{"formula": "InCoSb", "sg": "F-43m, No. 216", "case": "neutral indium antisite on the cobalt site, 24-atom cell, from the pure elements", "xc": "MS0", "remark": "doubtful: it includes the strain energy of another functional's geometry", "ΔEf [eV]": 1.11}
{"formula": "(010)-oriented Cs2AgCuO4 surface", "sg": "Amm2, No. 38", "case": "7.8 Å film", "xc": "DFT-r2SCAN", "EA [eV]": 3.02}
{"formula": "Cd3S2Se", "sg": "P63mc", "xc": "CHGNet 0.3.0 (machine-learned potential)", "mean atomic volume [Å³/atom]": 27.4}
{"formula": "SbP", "sg": "R3m, No. 160", "case": "2D sheet, 2 layers", "xc": "r2SCAN+D3(BJ)", "mean nearest-neighbour distance [Å]": 2.589, "height difference Δz between the highest and lowest atoms [Å]": 4.920, "average interlayer distance d [Å]": 3.563}
{"formula": "(11-20)-oriented SrBiO3 surface", "sg": "R-3, No. 148", "case": "6.1 Å film", "xc": "DFT-r2SCAN", "computed lowest direct bandgap [eV]": 1.333}
{"formula": "CoAl2TeO8", "sg": "Cmmm, No. 65", "case": "neutral cobalt antisite on the aluminum site, 24-atom cell", "xc": "DFT-r2SCAN", "mean outward NN displacement Δr around the defect [Å]": 0.001, "displacement d_max of the most displaced host atom [Å]": 0.021}
{"formula": "Mn3Al9Si", "sg": "P63/mmc", "xc": "PBEsol+DMFT", "max. long-lived d moment (PM state) [μB]": 0.851, "largest instantaneous d-electron local moment [μB]": 2.061}
{"formula": "(010)-oriented GdNbO4 surface", "sg": "C2/c, No. 15", "case": "5.5 Å film", "xc": "DFT-PBEsol", "net magnetization [μB per atom]": 1.17}
{"formula": "(010)-oriented Ba2SrSn2Sb4 surface", "sg": "C2/m, No. 12", "case": "8.0 Å film", "xc": "DFT-PBEsol", "electronic density of states near the Fermi level (within about 0.2 eV) [states/eV per atom]": 0.274}
{"formula": "CaYPt4Sn2", "sg": "P-6m2, No. 187", "case": "neutral tin vacancy defect, 32-atom cell, from the pure elements", "xc": "mBEEF", "remark": "doubtful: it includes the strain energy of another functional's geometry", "ΔEf [eV]": 2.98}
{"formula": "Co7Al", "sg": "Fm-3m, No. 225", "case": "rhodium substituting for cobalt (next to 12 Co), 1 in 28", "xc": "DFT-r2SCAN", "electronic density of states near the Fermi level (within about 0.4 eV) [states/eV per atom]": 0.708, "spin polarization near EF [%]": -53.03, "net magnetic moment of the simulation cell (spin only) [μB]": 44.88, "maximum local spin moment [μB]": 1.813}
{"formula": "Sc2AuAg3", "sg": "P4mm, No. 99", "case": "tungsten substituting for scandium (next to 9 Ag and 1 Au), 1 in 8", "xc": "PET-OMAD-S (machine-learned potential)", "substitutional energy [eV]": 3.69}
{"formula": "Ga3AlPAs3", "sg": "Pc, No. 7", "case": "beryllium substituting for aluminum, 1 in 4", "xc": "DFT-r2SCAN", "a-axis lattice constant [Å]": 6.845, "lattice constant b [Å]": 6.867, "unit cell dimension c [Å]": 6.841, "average distance from the dopant site to its 4 nearest neighbors [Å]": 2.302, "volume change per atom [%]": -1.905}
{"formula": "ZrIr2In", "sg": "I4/mmm, No. 139", "xc": "DFT-PBEsol", "remark": "without LO-TO splitting", "maximum zone-center phonon frequency (no LO-TO splitting) [cm^-1]": 222}
{"formula": "(100)-oriented RhAu3Cu4 surface", "sg": "C2/m, No. 12", "case": "8.0 Å film", "xc": "N12", "remark": "doubtful: it includes the strain energy of another functional's geometry", "surface energy [J m-2]": 1.46}
{"formula": "PtBrCl2", "sg": "C2/c", "xc": "DFT-r2SCAN", "average electron effective mass [m_e]": 0.67}